Simulation summary

crystal, space group, system, method, remark, result
Fe4ZrHf, "P-3m1, #164", -, HISS, -, density of states within about 0.4 eV of the Fermi level 0.291 states/eV per atom; spin polarisation near the Fermi level 41.29 %; largest spin moment on one atom 3.051 μB
1T-SiTe2, P-3m1, -, LDA, -, density of states within about 0.2 eV of the Fermi level 0.493 states/eV per atom; mean Fermi velocity 5.205 10⁵ m/s
In2Ga2P3As, "I-4m2, #119", -, r²SCAN, -, energy relative to the Cmm2 order 13.36 meV/atom
PtCo6Ge4, "P3m1, #156", "(0001) biaxial strain, ε = +1.5%", TASK, -, density of states within about 0.4 eV of the Fermi level 0.849 states/eV per atom; spin polarisation near the Fermi level -59.02 %; largest spin moment on one atom 2.019 μB
Ge2S3Te, -, "sheet, +1.6% biaxial strain in its plane", r²SCAN, -, mean distance to the nearest neighbour 2.478 Å; height between the outermost atoms 3.762 Å; shortest distance from Te to its first shell of neighbours 2.762 Å; longest distance from Te to its first shell of neighbours 2.833 Å
Zn5MgS4Te2, "R3, #146", -, GGA-PBEsol, -, elastic constant C13 38.20 GPa; elastic constant C33 116.5 GPa; elastic constant C44 21.29 GPa; Poisson's ratio (Hill average) 0.318; longitudinal speed of sound in a polycrystal 4.662 km/s; transverse speed of sound in a polycrystal 2.410 km/s
MnPd, P4/mmm, +2% biaxial strain in the (001) plane, GGA-PBEsol, not the ground state, magnetic moment 2.20 μB/atom
Bi2PbMg, "P4/mmm, #123", -, GGA-PBEsol, -, theoretical band gap 0.00 eV
LuV2, P6/mmm, -, LDA, -, formation energy 0.43 eV/atom
Ni7Sb, "Fm-3m, #225", -, GGA-PBEsol, -, volume 11.4 Å³/atom
Th2NAsO, "Cm, #8", -, LDA, doubtful: it includes the strain energy of another functional's geometry, energy relative to the P3m1 order 2.485 meV/atom
Al2BeP2, "P63/mmc, #194", -, MACE-MPA-0 (machine-learned potential), without LO-TO splitting, highest zone-center phonon 376 cm-1
Ta5C3P2, "R-3m, #166", -, HSE12s, -, volume 12.7 Å³/atom
Ag3SO3F3, "R3, #146", -, GGA-PBEsol, doubtful: it relaxed to a cell whose proportions differ from the given one's by over 8%, volume 16.4 Å³/atom
Mg2Pb2SSe3, "P4mm, #99", at p = 3 GPa, WC, -, theoretical band gap 0.84 eV
MoTi2Zr, "P4/mmm, #123", -, WC, -, density of states within about 0.2 eV of the Fermi level 1.603 states/eV per atom; mean Fermi velocity 2.943 10⁵ m/s